Calculated properties

[LDA] Al2RbZn2 (I4/mmm): D(E) averaged from about 0.2 eV below to about 0.2 eV above EF = 0.532 states/eV per atom
[LDA] Mo6GaAl (Pm-3): D(E) averaged from about 0.2 eV below to about 0.2 eV above EF = 0.441 states/eV per atom
[PBE] ZrSnS2Se2 (Cm), +2.4% biaxial strain in the (100) plane, other dimensions held (remark: doubtful): D(E) averaged from about 0.2 eV below to about 0.2 eV above EF = 0.163 states/eV per atom
[PBEsol] AgAuBiCu (P3m1): D(E) averaged from about 0.2 eV below to about 0.2 eV above EF = 0.413 states/eV per atom, mean Fermi speed = 7.654 10⁵ m/s
[PBEsol] Cu6Ir3Pt (P-6m2), at 2 GPa: D(E) averaged from about 0.2 eV below to about 0.2 eV above EF = 0.935 states/eV per atom
[PBEsol] Pd6AlBBi (P-6): D(E) averaged from about 0.2 eV below to about 0.2 eV above EF = 0.307 states/eV per atom
[r²SCAN] PtSi (Pm-3m), at the lattice parameters of CoSi: D(E) averaged from about 0.2 eV below to about 0.2 eV above EF = 0.199 states/eV per atom, mean Fermi speed = 12.25 10⁵ m/s
[PBEsol] AsCu4Sb (P4mm), uniaxial strain ε = -2% along [100]: D(E) averaged from about 0.2 eV below to about 0.2 eV above EF = 0.316 states/eV per atom, ΔE vs. the undeformed cell = 2.302 meV atom⁻¹, applied uniaxial stress (σ > 0 for tension) = -2.351 GPa
[PBE+D3] HgPbSSe (Pmm2): D(E) averaged from about 0.2 eV below to about 0.2 eV above EF = 0.188 states/eV per atom, mean Fermi speed = 5.957 10⁵ m/s
[PBEsol] TaW2MoN4 (P-3m1), -1.6% biaxial strain in the (0001) plane: D(E) averaged from about 0.2 eV below to about 0.2 eV above EF = 0.404 states/eV per atom, ΔE vs. the undeformed cell = 12.68 meV atom⁻¹, avg. in-plane stress (+ = tension) = -12.75 GPa
[r²SCAN] LaNi2SiSn (I4mm): D(E) averaged from about 0.2 eV below to about 0.2 eV above EF = 0.719 states/eV per atom
[LDA] Cd2PtZn (P4/mmm): D(E) averaged from about 0.2 eV below to about 0.2 eV above EF = 0.336 states/eV per atom, mean Fermi speed = 9.715 10⁵ m/s
[PBE] CeYCo4Si4 (C2/m), +1% biaxial strain in the (001) plane (remark: doubtful): D(E) averaged from about 0.2 eV below to about 0.2 eV above EF = 0.883 states/eV per atom
[WC] CN2NbZr2 (Imm2): D(E) averaged from about 0.2 eV below to about 0.2 eV above EF = 0.331 states/eV per atom
[LDA (VWN)] CNb2 (P-3m1), uniaxial strain ε = +1.5% along [11-20]: D(E) averaged from about 0.2 eV below to about 0.2 eV above EF = 0.452 states/eV per atom
[PBE] MoO2S2W (P-6m2), at a pressure of 4 GPa: D(E) averaged from about 0.2 eV below to about 0.2 eV above EF = 0.112 states/eV per atom
[r²SCAN] CNTaZr (P4/mmm): D(E) averaged from about 0.2 eV below to about 0.2 eV above EF = 0.314 states/eV per atom, mean Fermi speed = 9.138 10⁵ m/s
[LDA] Al2Pt (P4/mmm): D(E) averaged from about 0.2 eV below to about 0.2 eV above EF = 0.417 states/eV per atom
[r²SCAN] rock-salt SbSn (remark: doubtful: the k-mesh, or the interpolation on it, may be too coarse): D(E) averaged from about 0.2 eV below to about 0.2 eV above EF = 0.399 states/eV per atom, mean Fermi speed = 14.20 10⁵ m/s
[PBE] CuPb2Zr (P4/nmm): D(E) averaged from about 0.2 eV below to about 0.2 eV above EF = 0.512 states/eV per atom
[PBE] MoS4V (P-6m2): D(E) averaged from about 0.2 eV below to about 0.2 eV above EF = 0.322 states/eV per atom, spin polarization near the Fermi level = -35.50 %, max. atomic spin moment ms = 0.627 μ_B
[PBEsol] SrCu2Sb2 (P4/nmm), -0.5% biaxial strain in the (001) plane: D(E) averaged from about 0.2 eV below to about 0.2 eV above EF = 0.291 states/eV per atom, ΔE vs. the undeformed cell = 0.351 meV atom⁻¹, avg. in-plane stress (+ = tension) = -0.499 GPa
[PBEsol] GeHf2 (I4/mcm), under biaxial strain of +3% in the (100) plane, other dimensions fixed: D(E) averaged from about 0.2 eV below to about 0.2 eV above EF = 0.439 states/eV per atom, ΔE vs. the undeformed cell = 33.99 meV atom⁻¹, avg. in-plane stress (+ = tension) = 9.085 GPa
[PBE] Ba2N (R-3m), at 0.5 GPa: D(E) averaged from about 0.2 eV below to about 0.2 eV above EF = 0.627 states/eV per atom, mean Fermi speed = 2.782 10⁵ m/s, orientationally averaged unscreened plasma frequency = 2.114 eV, Drude plasma frequency for light polarized in the basal plane = 2.506 eV, Drude plasma frequency for light polarized along c = 0.919 eV, ρ0λ averaged over transport directions = 32.96 10⁻¹⁶ Ω m²
[LAK] LaO2SeTi (P4/mmm), at the lattice parameters of LaTiO2S: D(E) averaged from about 0.2 eV below to about 0.2 eV above EF = 0.348 states/eV per atom
[PBE] B2 AlRu, +2.4% strain along the [001] axis, no transverse cell relaxation: D(E) averaged from about 0.2 eV below to about 0.2 eV above EF = 0.829 states/eV per atom, mean Fermi speed = 5.325 10⁵ m/s, ΔE vs. the undeformed cell = 7.200 meV atom⁻¹, applied uniaxial stress (σ > 0 for tension) = 7.042 GPa
[r²SCAN] Lu2AlAs3 (P-6m2): D(E) averaged from about 0.2 eV below to about 0.2 eV above EF = 0.152 states/eV per atom
[r²SCAN] AlCPW (P3m1): D(E) averaged from about 0.2 eV below to about 0.2 eV above EF = 0.514 states/eV per atom, mean Fermi speed = 5.966 10⁵ m/s
[PBE+D3(BJ)] H2S6SbTa (R3): D(E) averaged from about 0.2 eV below to about 0.2 eV above EF = 0.245 states/eV per atom
[WC] Fe3Zn (Pm-3m), on the lattice of Fe3Ag: D(E) averaged from about 0.2 eV below to about 0.2 eV above EF = 0.782 states/eV per atom, mean Fermi speed = 2.799 10⁵ m/s, spin polarization near the Fermi level = -45.33 %, max. atomic spin moment ms = 2.547 μ_B
[LDA] B2 CdSc (Pm-3m): D(E) averaged from about 0.2 eV below to about 0.2 eV above EF = 1.106 states/eV per atom, mean Fermi speed = 3.194 10⁵ m/s
[optB88-vdW] SnReS4 (P-6m2): D(E) averaged from about 0.2 eV below to about 0.2 eV above EF = 0.383 states/eV per atom, C11 = 154.7 GPa, C12 = 81.72 GPa, C13 = 11.96 GPa, C33 = 48.51 GPa, C44 = -57.86 GPa